gas-phase dissociative ionization e⁻ + InMeF(dmp) → InF(dmp) + CH3⁺ + 2 e⁻, dmp: 3-dimethylaminopropyl / PBE0-D3(BJ)//ωB97X-D3(BJ) (remark: not checked against measurements) / thermochemical threshold energy at 0 K: 12.65 eV
(Sc + Sb)-doped rutile TiO2 (8-f.u. cell, Ti sites substituted with 4 Sc and 4 Sb), lowest arrangement found, stress-free, space group Cmmm, the ideal rutile cell's axes a ≤ b, single domain at 0 K and fixed strain / PBEsol (remark: the same calculation in r2SCAN+rVV10 missed its lab check; undoped rutile TiO2 comes out much too soft) / lowest principal static permittivity: 13.9 / middle principal static permittivity: 15.4 / highest principal static permittivity: 15.7
α-Al2O3, F(O)-V(O) complex, charge 0, spin 1/2, about C1 symmetry, nucleus: O with 4 Al at 1.85 to 2.02 Å, 3.05 Å from the atom with the most spin / r2SCAN on HSE06 geometries (remark: in a test radical the isotropic part was over 25% off the all-electron value) / isotropic ¹⁷O hyperfine coupling a: -41.0 MHz / axial ¹⁷O hyperfine coupling b (A∥ = a + 2b): -5.47 MHz
splitting of chemisorbed HCO into adsorbed CO and a hydrogen adatom on Si-terminated CoSi2(111) / rev-vdW-DF2 / C-H distance in the transition state (breaking bond): 1.25 Å / magnitude of the transition state's imaginary frequency (rigid slab): 467 cm-1 / net Bader charge on the adsorbate in the transition state: -0.49 e / zero-point correction to the forward barrier: -0.13 eV
thermal ALD of Rh on Rh(111) from Rh(acac)3, then HI, then H2, doses: 10 Pa for 2 s then 100 Pa for 10 s then 100 Pa for 10 s, with 5 s purges, acac: acetylacetonate / a mean-field microkinetic model on r2SCAN+rVV10//rev-vdW-DF2 (worse than guessing on published processes) (remark: this model missed its lab check; the model has no sink for the precursor's carbon, so any that stays limits growth; the slab's lower magnetic state isn't used) / lowest temperature of the ALD window (scanned from 50 to 400 °C): 225 °C
otherwise H-covered Si(110), band of the Si-Cl stretch of Cl bonded to Si (one mode per cell) at the reacting site before the step SiH2Cl* → SiH* + HCl(g) (at two bonded surface atoms (Ge-SiH2Cl and Ge-H)), 1.3 nm² cell / rev-vdW-DF2 / mean length of the stretching bonds: 2.083 Å
Mo(321) surface reaction H* + AlBr* → HBr* + Al* / optB88-vdW//rev-vdW-DF2 (remark: the same calculation in rev-vdW-DF2 missed its lab check; only an estimate, as no saddle converged) / activation barrier from the separately adsorbed reactants: 2.35 eV
Si vacancy (V_Si) near the interface of a coherent Si0.5Ge0.5 film on Si(001), 0.7 Å into the Si from interface 1, at a site bonded to 1 Ge + 3 Si, Fermi level at the VBM of Si0.5Ge0.5, against Si / HSE06 (remark: one site in one model; not checked against measurements) / formation energy (charge +2): 4.55 eV / formation energy (charge +1): 4.14 eV
one Cl atom replacing one O atom in amorphous In-Ga-Zn oxide (In:Ga:Zn atomic ratio 3:1:1), charge +1, as a chloride ion, with Cl bonded to Zn at 2.40 Å, In at 2.55 Å, Zn at 2.56 Å, In at 2.60 Å / r2SCAN (remark: a learned potential made the glass) / highest harmonic wavenumber of the defect's atoms, with the host held: 298 cm-1 / Bader charge of that Cl: -0.65 e
silicon adatom on a (211)-oriented, Si-terminated surface of CuAl2-structure Ta2Si, topmost atoms moved to the most favorable positions found, as-cut periodicity retained / PBEsol (remark: the same calculation in r2SCAN missed its lab check on pure metals' adatoms; a lower path may exist; this form of the face wouldn't be stable in equilibrium) / migration barrier (across [-111]): 1.78 eV
gaseous NbO2⁻, singlet, anion of: niobium dioxide / B2GP-PLYP-D3(BJ)//ωB97X-D3(BJ) / electronic energy of the triplet relative to the singlet: 0.25 eV
bare Ru(0001) surface, surface Ru atom (bonded to 9 Ru, and to 2 C of the adsorbate; level with the adsorbate-free surface's top heavy atom; one of 2 alike) beside the adsorbed product of the step RuCp2 → C10H9Ru* + H* (RuCp2 dissociates at a C-H bond of a ring), adsorbed at a surface density of 0.99 × 10¹⁴ per cm² / r2SCAN on r2SCAN+rVV10 geometries (remark: the product may have lower forms) / Bader charge of Ru (ground state): 0.10 e / Bader charge of Ru (with the core hole, counting its charge): -0.19 e
a-Ga-Zn-O (cation ratio Ga:Zn = 5:1), O atom (bonded to 2 Ga and 1 Zn; 2.33 Å from the defect) at interstitial H (charge -1; as a hydroxyl; nearest metals Ga at 2.3 Å, Zn at 2.4 Å, Ga at 2.5 Å, Ga at 2.6 Å and Ga at 2.7 Å) / r2SCAN (remark: not checked against measurements; a learned potential made the glass; metals trap two of the electrons, and in HSE06 such forms are almost never as stable as charge +1; includes a lasting rearrangement of the glass; without the cell's charged background, about 0.2 eV higher per unit of positive charge; with the core hole its sign may differ) / initial-state O 1s binding-energy shift (relative to its element's mean in the defect-free film): -0.36 eV / initial-state O 1s binding-energy shift (relative to the same atom without the defect): -0.28 eV
Ti_W–H_ad complex in free-standing monolayer 2H-WS2 / rev-vdW-DF2 (remark: the same atoms are lower as another defect; not checked against measurements) / formation energy when neutral (from hcp Ti, H2 gas and bcc W): 0.03 eV
GaSb [F-43m, no. 216], coherent twin interface on the (111) plane, rotation-type twin, free-carrier density 10×10²⁰ e⁻/cm³ / LDA on r2SCAN geometries (remark: not checked against measurements) / fault energy: 12.9 mJ/m²
Ti_5 cluster adsorbed on Ti(0001), adsorption only, no surface reaction / RPBE (remark: the same calculation in r2SCAN+rVV10 missed its lab check; the slab's magnetism may be an artefact; its magnetic state differs between methods) / energy of the heaped or upright form less the flat-lying form: 1.31 eV
iodine loss from adsorbed SiI3OH (SiI3OH* → SiI2OH* + I*) on the Mo/Si-terminated (110) slab of tetragonal MoSi2 / rev-vdW-DF2 (remark: not checked against measurements) / reaction energy (each species adsorbed separately): -0.79 eV
AlB2-type TiB2 [P6/mmm, no. 191], r2SCAN-relaxed structure / HSE06 / mean Fermi velocity: 7.77 ×10⁵ m/s
amorphous In-Ga-Zn oxide (In:Ga:Zn = 1:3:2), O atom (neighbours Zn at 1.99 Å (which has 5 O), Zn at 2.00 Å (4 O), Zn at 2.05 Å (4 O), In at 2.19 Å (5 O); 3.87 Å from the defect) at an O vacancy holding one H (charge 0; as H on metal; the missing O was bonded to 1 In and 3 Ga; nearest metals Ga at 1.7 Å, In at 2.2 Å, Ga at 2.3 Å, Ga at 2.4 Å and Ga at 3.0 Å) / r2SCAN (remark: a learned potential made the glass; this form is never the stable one in HSE06) / net s spin on the atom (in its PAW sphere): 0.003 electrons / net p spin on the atom (in its PAW sphere): 0.039 electrons
4H-SiC, Zr(Si), 4H phase, neutral defect at the cubic (k) Si site, averaged over crystal directions / HSE06 (partly with r2SCAN force constants) + T-matrix and Boltzmann transport (remark: the same calculation in r2SCAN missed its lab check; from a small supercell, whose images affect the defect strongly) / lattice thermal conductivity at 300 K (1e17 defects/cm³): 465 W/(m K) / lattice thermal conductivity at 300 K (1e18 defects/cm³): 427 W/(m K) / lattice thermal conductivity at 300 K (1e19 defects/cm³): 326 W/(m K) / lattice thermal conductivity at 300 K (1e20 defects/cm³): 173 W/(m K)
F_Mo in Mo3Si(110) (Si-terminated, site depth 4.1 Å) / rev-vdW-DF2 (remark: this method missed its lab check on pure metals) / substitution energy (F taken from gaseous HF minus ½ H2, Mo returned to solid Mo): 3.23 eV
the gas-phase reaction MoOF4 + Si(NH2)3 → MoF4 + Si(O)(NH2)3, second reactant: a molecular model of a K centre, which is a threefold Si with an unpaired electron; surface modeled: silicon nitride / PW6B95-D3(BJ) on a saddle from the learned potential OrbMol-v2 (remark: not checked against measurements; DFT didn't confirm this saddle) / transition-state electronic energy relative to the separated reactants (doublet path, step 2 of 2): 81.8 kJ/mol
HF-covered rutile TiO2(110) (1.7 HF/nm², initially bare), removal of one surface atom as H2O(g), surface area of 1.15 nm² per cell / RPBE//r2SCAN+rVV10 (remark: not checked against measurements; a rebuilt layer, which a real surface needn't reach; an upper bound; sensitive to the slab's thickness) / removal energy (at the easiest site found, with any ligands taken from the surface): 0.47 eV
isolated Li⁰–Pb⁰ atom pair, spin treatment: unrestricted, state: lowest found / scalar-relativistic Hartree-Fock (remark: unlike r2SCAN's) / net number of unpaired spins (0.9 Å apart): 3 / net number of unpaired spins (1 Å apart): 3 / net number of unpaired spins (1.1 Å apart): 3 / net number of unpaired spins (1.2 Å apart): 3 / net number of unpaired spins (1.3 Å apart): 3 / net number of unpaired spins (1.4 Å apart): 3